DFT results

- PH3 on a (2×2)-O overlayer at hcp hollows on Ru(0001), θ_O = 1/4 ML, coverage 0.99 per nm², intact: RPBE (remark: not checked against measurements; at best metastable, as a reacted form is lower in r2SCAN+rVV10) adsorption energy (negative if bound) -1.15 eV
- MeSO3H adsorbed on α-cristobalite SiO2(101) with 4.9 single silanols per nm², coverage 0.61 per nm², intact: r2SCAN+rVV10 (remark: this method missed its lab check) adsorption energy (negative if bound) -1.00 eV
- HBr adsorbed on Si(100)-(2×1), with one H on each dimer atom, coverage 0.85 per nm², intact: CCSD(T)-corrected RPA+rSE//r2SCAN+rVV10 (remark: not checked against measurements) adsorption energy (negative if bound) -0.18 eV
- thiophene adsorbed on fluorinated α-Al2O3(0001), with 15.3 bridging F per nm², coverage 0.73 per nm², intact: HSE06-D3//r2SCAN+rVV10 (remark: not checked against measurements) adsorption energy (negative if bound) -0.43 eV
- ZrCp(NMe2)3 adsorbed on fluorinated monoclinic HfO2(-111), with 18.3 F per nm², coverage 0.76 per nm², intact: rev-vdW-DF2//r2SCAN+rVV10 (remark: not checked against measurements; partly dissociated, with a bond stretched by over 18%; the surface is metastable, as it has a lower form; a bond of the surface opens) adsorption energy (negative if bound) -1.75 eV
- Ge(100)-(2×1) with one Cl on each dimer atom and adsorbed H2O, coverage 0.78 per nm², intact: RPA@PBEsol//r2SCAN+rVV10 (remark: not checked against measurements) adsorption energy (negative if bound) -0.42 eV
- hydroxylated monoclinic ZrO2(-111) (4.5 bridging OH per nm²) with adsorbed SiH3, coverage 0.75 per nm², intact: RPBE-D3//r2SCAN+rVV10 (remark: not checked against measurements; a bond of the surface opens) adsorption energy (negative if bound) -1.19 eV
- (benzene)(1,3-cyclohexadiene)ruthenium adsorbed on TiN(111), with a full layer of O in the places of the next N, and H on one O in three, coverage 1.08 per nm², intact: r2SCAN+rVV10 (remark: not checked against measurements; an idealized termination) adsorption energy (negative if bound) -0.96 eV
- adsorbed Cl atom on Cl-precovered Rh(111), precoverage 6.0 × 10¹⁴ cm⁻², 1.01 nm² cell: optB88-vdW//rev-vdW-DF2 (remark: the same calculation in rev-vdW-DF2 missed its lab check on clean surfaces) adsorption energy E_ads (negative = bound) -3.00 eV, ΔE_ads relative to the clean surface (positive = weaker adsorption) 0.52 eV
- pyridine adsorbed on hydroxylated anatase TiO2(001), with 4.7 terminal OH per nm², coverage 0.78 per nm², intact: RPA+rSE@PBEsol//r2SCAN+rVV10 (remark: not checked against measurements; the real surface's reconstruction is left out) adsorption energy (negative if bound) -1.10 eV
- SiHF3/MoSi2(10-11) (hexagonal phase, Si termination): optB88-vdW//rev-vdW-DF2 (remark: the same calculation in rev-vdW-DF2 missed its lab check) adsorption energy E_ads (negative = bound) -0.31 eV, formation energy (gas-phase references: HF, SiH4, H2) -4.38 eV
- H2O on clean RuAl(110), coverage 1.00 per nm², intact: RPBE (remark: the same calculation in r2SCAN+rVV10 missed its lab check) adsorption energy (negative if bound) -0.20 eV
- NH2 on the bare copper (100) surface, coverage 0.99 per nm², intact: r2SCAN+rVV10 (remark: this method missed its lab check) adsorption energy (negative if bound) -2.87 eV
- Si(nPr)(OMe)3 adsorbed on Mo(110), with half a layer of O in threefold hollows (2×1), coverage 0.55 per nm², intact: rev-vdW-DF2 (remark: not checked against measurements) adsorption energy (negative if bound) -1.48 eV